{"formula": "amorphous InGaZnO_x (In/Ga/Zn molar ratio 1/2/1)", "case": "O atom (bonded to 2 Ga and 1 Zn; 2.77 Å from the defect) at interstitial H (charge -1; as H on metal; nearest metals Zn at 1.7 Å, Ga at 1.9 Å, Ga at 2.5 Å, Ga at 2.8 Å and Zn at 3.1 Å)", "xc": "r2SCAN", "remark": "such values missed their lab check; a learned potential made the glass; usually not the lowest form at this charge; includes a lasting rearrangement of the glass", "¹⁷O QCC (C_Q) [MHz]": 5.16, "EFG tensor asymmetry": 0.73}
{"formula": "amorphous InGaZnO_x (In/Ga/Zn molar ratio 2/1/1)", "case": "O atom (bonded to 3 In; 3.48 Å from the defect) at an O vacancy (charge 0; the missing O was bonded to 2 In, 1 Ga and 1 Zn; nearest metals Ga at 1.7 Å, In at 2.0 Å, In at 2.2 Å, Zn at 2.2 Å and Zn at 3.1 Å)", "xc": "HSE06 on r2SCAN geometries", "remark": "such values missed their lab check; a learned potential made the glass; it may ionize in a larger cell", "¹⁷O QCC (C_Q) [MHz]": 4.28}
{"formula": "amorphous Ga-Zn mixed oxide with a molar Ga-to-Zn ratio of 2:1", "case": "O atom (bonded to 2 Ga and 1 Zn; 3.21 Å from the defect) at interstitial H (charge -1; as H on metal; nearest metals Zn at 1.6 Å, Zn at 1.7 Å, Zn at 2.4 Å, Zn at 2.8 Å and Ga at 3.5 Å)", "xc": "LAK on r2SCAN geometries", "remark": "such values missed their lab check; a learned potential made the glass; usually not the lowest form at this charge; includes a lasting rearrangement of the glass", "¹⁷O QCC (C_Q) [MHz]": 4.91}
{"formula": "amorphous InGaZnO_x (In/Ga/Zn molar ratio 1/3/2)", "case": "O atom (bonded to 2 Ga and 1 Zn; 2.21 Å from the defect) at interstitial H (charge -1; as a hydroxyl; nearest metals Ga at 2.4 Å, Zn at 2.6 Å, In at 3.0 Å, Ga at 3.1 Å and Zn at 3.3 Å)", "xc": "HSE06 on r2SCAN geometries", "remark": "such values missed their lab check; a learned potential made the glass; metals trap two of the electrons, and in HSE06 such forms are almost never as stable as charge +1; includes a lasting rearrangement of the glass", "¹⁷O QCC (C_Q) [MHz]": 5.58}
{"formula": "InGaZnO4 (amorphous, quench rate = 270 K/ps)", "case": "O atom (bonded to 1 In, 1 Ga and 1 Zn; 2.82 Å from the defect) at an O vacancy (charge 0; the missing O was bonded to 2 In and 1 Zn; nearest metals Zn at 1.7 Å, In at 1.9 Å, In at 2.4 Å, Zn at 2.9 Å and Zn at 3.1 Å)", "xc": "HSE06 on r2SCAN geometries", "remark": "such values missed their lab check; a learned potential made the glass", "¹⁷O QCC (C_Q) [MHz]": 5.46}
{"formula": "amorphous In-Ga oxide (In:Ga = 3:1)", "case": "O atom (bonded to 2 In and 1 Ga; 3.51 Å from the defect) at an O vacancy (charge +2; the missing O was bonded to 1 In and 2 Ga; nearest metals Ga at 2.0 Å, Ga at 2.1 Å, In at 2.2 Å, Ga at 3.2 Å and In at 3.2 Å)", "xc": "r2SCAN", "remark": "such values missed their lab check; a learned potential made the glass", "¹⁷O QCC (C_Q) [MHz]": 4.27, "EFG tensor asymmetry": 0.82}
{"formula": "amorphous In-Ga-Zn oxide (In:Ga:Zn = 4:1:1)", "case": "O atom (bonded to 2 In, 1 Ga and 1 Zn at 1.95 to 2.15 Å), defect-free, quenched sample 4", "xc": "r2SCAN", "remark": "such values missed their lab check; a learned potential made the glass", "¹⁷O QCC (C_Q) [MHz]": 2.22, "EFG tensor asymmetry": 0.19}
{"formula": "a-Ga2O3", "case": "O atom (bonded to 3 Ga at 1.84 to 1.92 Å) (the 3rd highest in coupling of 3 such), defect-free, quenched sample 4", "xc": "r2SCAN with semicore states", "remark": "such values missed their lab check; a learned potential made the glass", "¹⁷O QCC (C_Q) [MHz]": 3.78}
{"formula": "amorphous InGaZnO_x (In/Ga/Zn molar ratio 2/1/2)", "case": "O atom (bonded to 3 In and 1 Ga; 3.62 Å from the defect) at interstitial H (charge -1; as a hydroxyl; nearest metals In at 2.6 Å, Zn at 2.7 Å, In at 2.7 Å, In at 2.7 Å and In at 2.8 Å)", "xc": "LAK on r2SCAN geometries", "remark": "such values missed their lab check; a learned potential made the glass; it may ionize in a larger cell; metals trap two of the electrons, and in HSE06 such forms are almost never as stable as charge +1; includes a lasting rearrangement of the glass", "¹⁷O QCC (C_Q) [MHz]": 4.53}
{"formula": "amorphous Ga-Zn mixed oxide with a molar Ga-to-Zn ratio of 1:1", "case": "O atom (bonded to 1 Ga and 2 Zn at 1.80 to 1.93 Å) (the lower in coupling of 2 such), defect-free, quenched sample 1", "xc": "HSE06 on r2SCAN geometries", "remark": "such values missed their lab check; a learned potential made the glass", "¹⁷O QCC (C_Q) [MHz]": 4.85}
{"formula": "amorphous In-Ga-Zn oxide (In:Ga:Zn = 2:2:1)", "case": "O atom (bonded to 3 In and 1 Ga; 3.91 Å from the defect) at interstitial H (charge +1; as a hydroxyl; nearest metals In at 2.3 Å, Ga at 2.6 Å, In at 2.6 Å, In at 2.7 Å and Ga at 2.9 Å)", "xc": "HSE06 on r2SCAN geometries", "remark": "such values missed their lab check; a learned potential made the glass", "¹⁷O QCC (C_Q) [MHz]": -1.45}
{"formula": "amorphous InGaZnO_x (In/Ga/Zn molar ratio 10/1/1)", "case": "O atom (bonded to 2 In and 1 Ga; 2.81 Å from the defect) at an O vacancy holding two H (charge +2; as one H on metal and a hydroxyl; the missing O was bonded to 2 In, 1 Ga and 1 Zn; nearest metals In at 2.1 Å, Zn at 2.2 Å, In at 2.2 Å, Ga at 2.4 Å and Ga at 3.7 Å)", "xc": "LAK on r2SCAN geometries", "remark": "such values missed their lab check; a learned potential made the glass", "¹⁷O QCC (C_Q) [MHz]": 5.39}
{"formula": "amorphous In-Ga mixed oxide with a molar In-to-Ga ratio of 1:2", "case": "O atom (bonded to 1 In and 2 Ga; 2.90 Å from the defect) at an O vacancy (charge 0; the missing O was bonded to 2 In and 2 Ga; nearest metals Ga at 1.8 Å, In at 1.8 Å, Ga at 2.2 Å, In at 2.8 Å and Ga at 3.5 Å)", "xc": "r2SCAN", "remark": "such values missed their lab check; a learned potential made the glass; includes a lasting rearrangement of the glass", "¹⁷O QCC (C_Q) [MHz]": 5.28, "EFG tensor asymmetry": 0.30}
{"formula": "a-In2O3", "case": "O atom (bonded to 3 In; 2.69 Å from the defect) at interstitial H (charge -1; as a hydroxyl; nearest metals In at 2.7 Å, In at 2.9 Å, In at 2.9 Å, In at 3.0 Å and In at 3.2 Å)", "xc": "LAK on r2SCAN geometries", "remark": "such values missed their lab check; a learned potential made the glass; the structure isn't a minimum in HSE06; it may ionize in a larger cell; metals trap two of the electrons, and in HSE06 such forms are almost never as stable as charge +1; includes a lasting rearrangement of the glass", "¹⁷O QCC (C_Q) [MHz]": 4.76}
{"formula": "amorphous In-Ga mixed oxide with a molar In-to-Ga ratio of 2:1", "case": "O atom (bonded to 2 In and 1 Ga at 1.93 to 2.13 Å), defect-free, quenched sample 1", "xc": "HSE06 on r2SCAN geometries", "remark": "such values missed their lab check; a learned potential made the glass", "¹⁷O QCC (C_Q) [MHz]": 5.68}
{"formula": "amorphous InGaZnO_x (In/Ga/Zn molar ratio 1/3/6)", "case": "O atom (bonded to 1 Ga and 2 Zn; 2.67 Å from the defect) at interstitial H (charge -1; as H on metal; nearest metals Ga at 1.6 Å, Zn at 2.0 Å, Zn at 2.1 Å, Zn at 3.2 Å and Zn at 3.3 Å)", "xc": "LAK on r2SCAN geometries", "remark": "such values missed their lab check; a learned potential made the glass; usually not the lowest form at this charge; the sign means little, as η is near 1", "¹⁷O QCC (C_Q) [MHz]": -4.43}